At the r2SCAN level, orthorhombic Ca3CrN3 (001) [Cmcm] (Ca3CrN3-terminated, with Ca3CrN3 beneath, from the bulk band edges) shows a valence band maximum below the vacuum level of 3.13 eV. According to r2SCAN+U, PdCrO2 [R-3m] has a net magnetic moment μ of 0.00 μB per atom. According to r2SCAN with HSE06 band edges, Te vacancy in In6TeO12 [R-3] (in the growth that favours it most) (remark: further charges may be stable) has a defect formation energy at the valence band maximum (q = -2) of 13.47 eV, a defect formation energy at the valence band maximum (q = -3) of 16.58 eV and a defect formation energy at the valence band maximum (q = -4) of 20.00 eV. According to r2SCAN, a dilute Al solute in LaRu4Sb12 [Im-3] (remark: it replaces Ru; with a chemical potential of -0.98 eV for the replaced atom) has a dissolution energy from the elemental solute of 0.15 eV. According to r2SCAN, a pair made of a C-for-O substitution and a C-for-O substitution in alpha-quartz O2Si (remark: C_O–C_O(-2) has rearranged away from the named sites; C_O–C_O(-4) may not be converged) has a (-2/-4) transition level above the valence band of 6.74 eV. At the CCSD(T) embedded in RPA+ level, migration of the O(N)–V(N) pair in AlN (q = +2) (remark: The guest and the vacancy have formal charges of one sign, so they may repel, and be kept together only by the definition; this method missed its lab check) shows a (0 0 1) in-plane migration barrier of 4.62 eV. At the r2SCAN level, hexagonal ordered LaNiGe0.5Si0.5 (10-10) [P-6m2] (terminated by half a layer of La, with NiGe beneath) shows a work function Φ of 2.37 eV. According to r2SCAN, monoclinic O12ScY7 [C2/c] has a shortest Sc–O distance of 2.15 angstrom and a shortest Y–O distance of 2.23 angstrom.